Calculated properties

- amorphous InGaZnO4 of low density (5.53 g/cm³), Zn atom (bonded to 5 O; 2.53 Å from the defect) at interstitial H (charge +1; as a hydroxyl; nearest metals Ga at 2.3 Å, Zn at 2.4 Å, Zn at 2.5 Å, Zn at 2.5 Å and Ga at 2.9 Å): DFT-r2SCAN (remark: not checked against measurements; a learned potential made the glass; without the cell's charged background, about 0.2 eV higher per unit of positive charge; with the core hole its sign may differ) Zn 1s XPS binding energy shift (initial-state approximation) referenced to the mean of all Zn sites in the defect-free film -0.09 eV, Zn 1s BE shift (initial state only, same atom, defective minus pristine) -0.22 eV
- amorphous In-Ga-Zn oxide (In:Ga:Zn = 1:1:4), Zn atom (neighbours O at 1.87, 1.88 and 1.88 Å; nearest metal Zn at 2.99 Å; 2.47 Å from the defect) at an O vacancy (charge +2; the missing O was bonded to 4 Zn; nearest metals Zn at 1.9 Å, Zn at 2.0 Å, Zn at 2.2 Å, Zn at 2.5 Å and Zn at 3.4 Å): DFT-r2SCAN (remark: not checked against measurements; a learned potential made the glass; includes a lasting rearrangement of the glass; without the cell's charged background, about 0.2 eV higher per unit of positive charge; with the core hole its sign may differ) Zn 1s XPS binding energy shift (initial-state approximation) referenced to the mean of all Zn sites in the defect-free film 0.93 eV, Zn 1s BE shift (initial state only, same atom, defective minus pristine) 1.08 eV
- non-crystalline In-Zn oxide of metal composition In:Zn = 1:5, Zn atom (bonded to 4 O; 3.64 Å from the defect) at an O vacancy holding one H (charge +1; as H on metal; the missing O was bonded to 4 Zn; nearest metals Zn at 1.9 Å, Zn at 2.0 Å, Zn at 2.1 Å, Zn at 3.1 Å and Zn at 3.1 Å): DFT-r2SCAN (remark: not checked against measurements; a learned potential made the glass; without the cell's charged background, about 0.2 eV higher per unit of positive charge; with the core hole its sign may differ) Zn 1s XPS binding energy shift (initial-state approximation) referenced to the mean of all Zn sites in the defect-free film -0.06 eV, Zn 1s BE shift (initial state only, same atom, defective minus pristine) -0.10 eV
- amorphous phase of In-Ga-Zn-O with 1:1:2 cation stoichiometry, Zn atom (bonded to 4 O; 2.60 Å from the defect) at an O vacancy (charge +2; the missing O was bonded to 4 Zn; nearest metals Zn at 2.2 Å, Zn at 2.5 Å, Zn at 2.6 Å, Ga at 3.3 Å and Ga at 3.6 Å): DFT-r2SCAN (remark: not checked against measurements; a learned potential made the glass; without the cell's charged background, about 0.2 eV higher per unit of positive charge; with the core hole its sign may differ) Zn 1s XPS binding energy shift (initial-state approximation) referenced to the mean of all Zn sites in the defect-free film 0.14 eV, Zn 1s BE shift (initial state only, same atom, defective minus pristine) 0.06 eV
- amorphous phase of In-Ga-Zn-O with 1:2:1 cation stoichiometry, Zn atom (neighbours O at 1.91, 1.94, 2.05 and 2.32 Å; nearest metal Ga at 3.00 Å; 2.55 Å from the defect) at an O vacancy (charge +2; the missing O was bonded to 1 In, 1 Ga and 1 Zn; nearest metals Zn at 2.5 Å, In at 2.8 Å, Ga at 2.9 Å, Ga at 3.2 Å and Zn at 3.3 Å): DFT-r2SCAN (remark: not checked against measurements; a learned potential made the glass; without the cell's charged background, about 0.2 eV higher per unit of positive charge; with the core hole its sign may differ) Zn 1s XPS binding energy shift (initial-state approximation) referenced to the mean of all Zn sites in the defect-free film 0.71 eV, Zn 1s BE shift (initial state only, same atom, defective minus pristine) 0.62 eV
- non-crystalline Ga-Zn oxide of metal composition Ga:Zn = 1:1, Zn atom (bonded to 4 O; to 3 O without the defect; 2.95 Å from the defect) at an O vacancy holding one H (charge +1; as H on metal; the missing O was bonded to 2 Ga and 1 Zn; nearest metals Ga at 1.8 Å, Ga at 2.7 Å, Zn at 3.0 Å, Zn at 3.5 Å and Ga at 3.6 Å): DFT-r2SCAN (remark: not checked against measurements; a learned potential made the glass; without the cell's charged background, about 0.2 eV higher per unit of positive charge; with the core hole its sign may differ) Zn 1s XPS binding energy shift (initial-state approximation) referenced to the mean of all Zn sites in the defect-free film 0.64 eV, Zn 1s BE shift (initial state only, same atom, defective minus pristine) -0.05 eV
- non-crystalline Ga-Zn oxide of metal composition Ga:Zn = 1:5, Zn atom (bonded to 4 O; 2.95 Å from the defect) at interstitial H (charge -1; as H on metal; nearest metals Zn at 1.7 Å, Zn at 1.8 Å, Zn at 2.9 Å, Zn at 3.0 Å and Ga at 3.1 Å): DFT-r2SCAN (remark: not checked against measurements; a learned potential made the glass; usually not the lowest form at this charge; without the cell's charged background, about 0.2 eV higher per unit of positive charge; with the core hole its sign may differ) Zn 1s XPS binding energy shift (initial-state approximation) referenced to the mean of all Zn sites in the defect-free film -0.16 eV, Zn 1s BE shift (initial state only, same atom, defective minus pristine) 0.25 eV
- amorphous phase of In-Ga-Zn-O with 3:1:2 cation stoichiometry, Zn atom (bonded to 4 O; 2.89 Å from the defect) at an O vacancy with one H 2.8 Å away (charge -1; as H on metal; the missing O was bonded to 1 In, 1 Ga and 2 Zn; the metals nearest to the vacant site are Ga at 1.5 Å, In at 1.8 Å, Zn at 2.7 Å, Zn at 2.9 Å and Zn at 3.0 Å): DFT-r2SCAN (remark: not checked against measurements; a learned potential made the glass; it may ionize in a larger cell; metals trap two of the electrons, and in HSE06 such forms are almost never as stable as charge +1; without the cell's charged background, about 0.2 eV higher per unit of positive charge; with the core hole its sign may differ) Zn 1s XPS binding energy shift (initial-state approximation) referenced to the mean of all Zn sites in the defect-free film -0.04 eV, Zn 1s BE shift (initial state only, same atom, defective minus pristine) 0.02 eV
- amorphous Ga-Zn oxide (Ga:Zn = 1:2), Zn atom (bonded to 4 O; 3.99 Å from the defect) at an O vacancy (charge 0; the missing O was bonded to 2 Ga and 1 Zn; nearest metals Zn at 1.5 Å, Ga at 1.9 Å, Ga at 2.4 Å, Zn at 3.2 Å and Zn at 3.4 Å): DFT-r2SCAN (remark: not checked against measurements; a learned potential made the glass; with the core hole its sign may differ) Zn 1s XPS binding energy shift (initial-state approximation) referenced to the mean of all Zn sites in the defect-free film -0.29 eV, Zn 1s BE shift (initial state only, same atom, defective minus pristine) -0.27 eV
- non-crystalline In-Zn oxide of metal composition In:Zn = 1:1, Zn atom (bonded to 4 O; 2.85 Å from the defect) at interstitial H (charge +1; as a hydroxyl; nearest metals Zn at 2.3 Å, Zn at 2.3 Å, Zn at 2.6 Å, Zn at 2.9 Å and In at 3.0 Å): DFT-r2SCAN (remark: not checked against measurements; a learned potential made the glass; without the cell's charged background, about 0.2 eV higher per unit of positive charge; with the core hole its sign may differ) Zn 1s XPS binding energy shift (initial-state approximation) referenced to the mean of all Zn sites in the defect-free film 0.14 eV, Zn 1s BE shift (initial state only, same atom, defective minus pristine) 0.07 eV
- non-crystalline In-Zn oxide of metal composition In:Zn = 2:1, Zn atom (bonded to 4 O; 2.59 Å from the defect) at interstitial H (charge -1; as a hydroxyl; nearest metals Zn at 2.5 Å, Zn at 2.6 Å, Zn at 2.6 Å, In at 2.7 Å and In at 2.8 Å): DFT-r2SCAN (remark: not checked against measurements; a learned potential made the glass; it may ionize in a larger cell; metals trap two of the electrons, and in HSE06 such forms are almost never as stable as charge +1; without the cell's charged background, about 0.2 eV higher per unit of positive charge; with the core hole its sign may differ) Zn 1s XPS binding energy shift (initial-state approximation) referenced to the mean of all Zn sites in the defect-free film 0.44 eV, Zn 1s BE shift (initial state only, same atom, defective minus pristine) -0.17 eV
- amorphous In-Zn oxide (In:Zn = 1:2), Zn atom (bonded to 4 O; 3.11 Å from the defect) at interstitial H (charge +1; as a hydroxyl; nearest metals Zn at 2.2 Å, In at 2.5 Å, In at 2.7 Å, Zn at 2.8 Å and Zn at 2.9 Å): DFT-r2SCAN (remark: not checked against measurements; a learned potential made the glass; without the cell's charged background, about 0.2 eV higher per unit of positive charge; with the core hole its sign may differ) Zn 1s XPS binding energy shift (initial-state approximation) referenced to the mean of all Zn sites in the defect-free film -0.25 eV, Zn 1s BE shift (initial state only, same atom, defective minus pristine) -0.07 eV